Simulation summary

compound & symmetry & functional & result \\
\hline
solongoite (Ca$_{2}$[B$_{3}$O$_{4}$(OH)$_{4}$]Cl) & - & DFT-r2SCAN & zz component of the Cl electric-field-gradient tensor in its principal axis system -3.38 ×10²¹ V/m²; η of the EFG at Cl 0.49; absolute value of the nuclear quadrupole coupling constant of chlorine 6.68 MHz; maximum chlorine nuclear quadrupole resonance (NQR) frequency 3.47 MHz \\
CsSrSmBr6 & P-31c & r²SCAN+rVV10 & m$_{h}$ (∥ ab) 11 m_0; m*$_{h}$,∥c 2.7 m_0 \\
Bi2MoSbO8 & Cmmm & r²SCAN+U & mean Bader charge on bismuth atoms 2.04 e; mean Bader charge on molybdenum atoms 2.64 e; mean Bader charge on antimony atoms 3.00 e; mean Bader charge on oxygen atoms -1.22 e \\
CoSeS & Pmn2$_{1}$, No. 31 & DFT-r2SCAN & magnetization M 0.3 μB per atom \\
Sc$_{5}$As$_{2}$Te$_{2}$ & Cmce, No. 64 & DFT-r2SCAN & bulk modulus K 71 GPa \\
TlLa2CuS4 & Cmcm & r²SCAN+rVV10 & zz component of the Cu electric-field-gradient tensor in its principal axis system -1.23 ×10²¹ V/m²; η of the EFG at Cu 0.39; absolute value of the nuclear quadrupole coupling constant of copper 6.54 MHz; maximum copper nuclear quadrupole resonance (NQR) frequency 3.35 MHz \\
TaWIr2 & P4/mmm & DFT-r2SCAN & imaginary dielectric function ε$_{2}$ (interband only) at 0.5 eV 24; imaginary dielectric function ε$_{2}$ (interband only) at 0.75 eV 16; imaginary dielectric function ε$_{2}$ (interband only) at 1 eV 12; imaginary dielectric function ε$_{2}$ (interband only) at 1.25 eV 12; imaginary dielectric function ε$_{2}$ (interband only) at 1.5 eV 14; imaginary dielectric function ε$_{2}$ (interband only) at 2 eV 22 \\
Mn$_{2}$PaSe$_{6}$ & C2/m, No. 12 & r²SCAN+rVV10 & density of states at the Fermi level with spin-orbit coupling 0.47 per eV per atom \\